First-principles data

* Pd(111) contact to ML MoSSe (Se side down): r2SCAN+rVV10 work of adhesion W_adh for rigid separation 1.29 J/m^2, equilibrium interlayer distance d_eq 2.40 angstrom, work function Φ of the contact 5.28 eV, vacuum level with the sheet relative to that without it 0.186 eV
* cubic GaSb(110) deposited on cubic BaZrO₃(110): r2SCAN+rVV10 ideal work of separation 1.18 J/m^2, minimum atom–atom distance between film and substrate 1.93 angstrom, interfacial dipole 1.61 eV
* TiAl on top of CdTe(001): DFT-r2SCAN interfacial energy σ 0.503 J/m^2
* hexagonal Sc₅Ge₃(0001) deposited on fcc Cu(111): r2SCAN+rVV10 ideal work of separation 2.50 J/m^2, minimum atom–atom distance between film and substrate 2.42 angstrom, Φ(Sc₅Ge₃) − Φ(Cu) -0.751 eV
* Y₂Ni₃B₆ (Cmmm): r2SCAN+rVV10 adhesion energy per unit area on Cu(001) calculated with r2SCAN+rVV10 3.35 J/m^2
* tetragonal Sr₃Ti₂O₇(001) on cubic CdTe(110): r2SCAN+rVV10 with HSE06 band edges barrier height for holes going from Sr₃Ti₂O₇ to CdTe -0.841 eV, barrier height for electrons going from CdTe to Sr₃Ti₂O₇ 1.32 eV
* hexagonal YB₂(112̄0)/monoclinic Ta₂O₅(110) interface: r2SCAN+rVV10 with HSE06 band edges (remark: this method failed a lab check: a barrier's change between two metals on one substrate) n-SBH 0.758 eV, p-SBH 3.93 eV
* AlₓGa₁₋ₓN (x = 0.125)–AlₓGa₁₋ₓN (x = 0.4375) heterointerface on AlN(0001): HSE06 + spin-orbit coupling (remark: this method failed a lab check: barrier for holes) barrier height for holes going from Al₀.₁₂₅Ga₀.₈₇₅N to Al₀.₄₃₇₅Ga₀.₅₆₂₅N 0.282 eV
* rhombohedral RbNdSe₂(0001) on hexagonal WSe₂(0001): r2SCAN+rVV10 with HSE06 band edges (remark: 4f levels left out) barrier height for holes going from RbNdSe₂ to WSe₂ 1.10 eV, barrier height for electrons going from WSe₂ to RbNdSe₂ 2.19 eV
* R-3m RbLuSe2(10-11) on I-42d CuGaSe2(110), fit 2: r2SCAN+rVV10 with HSE06 band edges barrier height for holes going from RbLuSe₂ to CuGaSe₂ -0.212 eV, barrier height for electrons going from CuGaSe₂ to RbLuSe₂ 1.08 eV
* Pbca HfO2(010) on I41/a CaZnF4(001): r2SCAN+rVV10 with HSE06 band edges barrier height for holes going from HfO₂ to CaZnF₄ 1.49 eV, barrier height for electrons going from CaZnF₄ to HfO₂ -0.323 eV
* Ba4ZrTi3O12 (I4mm): evGW0 calculated electronic band gap 4.2 eV
* fcc Pt(100)/tetragonal SrWO₄(001) interface: r2SCAN+rVV10 with HSE06 band edges (remark: this method failed a lab check: a barrier's change between two metals on one substrate) n-SBH 2.00 eV, p-SBH 3.95 eV
* ferroelectric orthorhombic HfO₂(100) deposited on monoclinic TaON(100): r2SCAN+rVV10 ideal work of separation 3.25 J/m^2, minimum atom–atom distance between film and substrate 2.02 angstrom, interfacial dipole -0.381 eV
* OsTi on an Al₂O₃ substrate: DFT-r2SCAN (remark: a learned potential made the glass) metal work function after separation from the dielectric 3.47 eV, work of adhesion W_ad for rigid separation 3.50 J/m^2
* cubic LaP(100) deposited on TiO₂(100) (P4₂/mnm): r2SCAN+rVV10 ideal work of separation 0.583 J/m^2, minimum atom–atom distance between film and substrate 2.50 angstrom, interfacial dipole -1.20 eV